Crystal & Symmetry & Functional & Conduction-band effective mass [m_0] \\
\hline
In$_2$CaF$_4$ & I4/mmm & LDA & 0.32 \\